DFT results

crystal; system; functional; remark; result
hydrogenated amorphous silicon carbonitride (SiCN:H) with 21% H (modelled as Si46N32C26H28); one CO molecule, at one cell's bottleneck, in a ring of 11 Si, 7 C and 4 N atoms, centred 1.87 Å from the nearest atom of the undisturbed glass, closest contact O to H 2.07 Å, at the transition state; r2SCAN+rVV10; "the glass is a bond-switching model; for the intact gas, which may also react with the glass"; "molecular Bader charge -0.07 e; molecular bond length 1.141 Å; maximum host-atom displacement 0.59 Å; glass strain energy 0.30 eV"
HfSiO4 in the amorphous state; one H2O molecule, site of lowest insertion energy in one supercell, nearest atom of the unperturbed glass 2.46 Å from its center, tightest contact H–O 1.72 Å, thermal motion neglected; r2SCAN+rVV10; "a learned potential made the glass; for the intact gas, which may also react with the glass"; "molecular Bader charge 0.03 e; greatest distance between bonded atoms of the molecule 1.003 Å; maximum host-atom displacement 0.22 Å; glass strain energy 0.37 eV"
SiOCN (amorphous, 11 at% H, model formula Si40O40N18C10H14); one CO molecule, site of lowest insertion energy in one supercell, nearest atom of the unperturbed glass 3.15 Å from its center, tightest contact O–H 2.95 Å, thermal motion neglected; r2SCAN+rVV10; "the glass is a bond-switching model; for the intact gas, which may also react with the glass"; "molecular Bader charge 0.00 e; molecular bond length 1.137 Å; maximum host-atom displacement 0.02 Å; glass strain energy 0.00 eV"
densified vitreous SiO2; one CO2 molecule, saddle point at a single cell's diffusion bottleneck, in an Si9O9 ring, centered 1.95 Å from the closest atom of the guest-free glass, closest contact d(C–O) = 2.35 Å; r2SCAN+rVV10; the glass is a bond-switching model; "molecular Bader charge -0.05 e; greatest distance between bonded atoms of the molecule 1.169 Å; maximum host-atom displacement 0.61 Å; glass strain energy 0.69 eV"
Si40C44H60 model of a-SiC:H at 42 at% H; one CH4 molecule, at the transition state in the bottleneck of one cell, centered 1.52 Å from the nearest atom of the unperturbed glass, shortest contact H···H 1.77 Å; r2SCAN+rVV10; "the glass is a bond-switching model; a lower path may be missing"; "molecular Bader charge 0.00 e; greatest distance between bonded atoms of the molecule 1.089 Å; maximum host-atom displacement 1.27 Å; glass strain energy 0.61 eV"
borophosphosilicate glass with three B and two P to 14 Si (modelled as Si28B6P4O75); one CO2 molecule, at one cell's bottleneck, in a ring of 6 Si, 2 B and 8 O atoms, centred 2.46 Å from the nearest atom of the undisturbed glass, closest contact O to O 2.51 Å, at the transition state; r2SCAN+rVV10; the glass is a bond-switching model; "molecular Bader charge -0.05 e; greatest distance between bonded atoms of the molecule 1.162 Å; maximum host-atom displacement 0.75 Å; glass strain energy 0.44 eV"
Si36O75H6 model of amorphous SiO2 with a 1:6 OH-to-Si ratio; one N2 molecule, saddle-point configuration at the bottleneck of a single glass model, ring made of 7 Si and 7 O, centered 2.06 Å from the nearest atom of the undeformed glass, closest gas–glass pair N–H at 2.26 Å; r2SCAN+rVV10; the glass is a bond-switching model; "molecular Bader charge -0.04 e; molecular bond length 1.114 Å; maximum host-atom displacement 0.48 Å; glass strain energy 0.50 eV"
porous OSG (SiCOH) with CH3/Si = 2/3 (Si27C18O45H54 cell); one HCl molecule, at the transition state in the bottleneck of one cell, centered 2.37 Å from the nearest atom of the unperturbed glass, shortest contact H···H 2.27 Å; r2SCAN+rVV10; "the glass is a bond-switching model; a lower path may be missing"; "molecular Bader charge 0.01 e; molecular bond length 1.283 Å; maximum host-atom displacement 0.46 Å; glass strain energy 0.03 eV"
low-k organosilicate glass (SiCOH) with a 1:3 CH3:Si ratio (Si30C10O55H30 supercell); one NH3 molecule, at rest in the lowest-energy site of one cell, centered 2.68 Å from the nearest atom of the pristine glass, shortest H–H contact 2.51 Å; r2SCAN+rVV10; the glass is a bond-switching model; "molecular Bader charge 0.02 e; greatest distance between bonded atoms of the molecule 1.021 Å; maximum host-atom displacement 0.24 Å; glass strain energy 0.02 eV"
Si4O5N2 in the amorphous state; one Cl2 molecule, TS at one cell's bottleneck, 8 Si/3 N/5 O ring, center 2.13 Å from nearest undisplaced glass atom, min. contact Cl–O 2.57 Å; r2SCAN+rVV10; "a learned potential made the glass; for the intact gas, which may also react with the glass"; "molecular Bader charge -0.03 e; molecular bond length 1.952 Å; maximum host-atom displacement 0.81 Å; glass strain energy 2.09 eV"
hydrogenated amorphous silicon carbonitride (a-SiCN:H, 39 at.% H, Si36N22C28H54 cell); one NO molecule, site of lowest insertion energy in one supercell, nearest atom of the unperturbed glass 2.8 Å from its center, tightest contact N–H 2.51 Å, thermal motion neglected; r2SCAN+rVV10; "the glass is a bond-switching model; the search can miss sites where the gas takes an electron or reacts"; "molecular Bader charge -0.05 e; spin moment on the molecule normalized to the free-molecule value 0.97; molecular bond length 1.167 Å; maximum host-atom displacement 0.07 Å; glass strain energy 0.00 eV"
amorphous phosphosilicate with a 1:8 phosphorus-to-silicon atom ratio (represented by Si32P4O74); one H2O molecule, TS at one cell's bottleneck, 8 Si/1 P/9 O ring, center 2.15 Å from nearest undisplaced glass atom, min. contact H–O 1.78 Å; r2SCAN+rVV10; the glass is a bond-switching model; "molecular Bader charge 0.00 e; greatest distance between bonded atoms of the molecule 0.969 Å; maximum host-atom displacement 0.43 Å; glass strain energy 0.37 eV"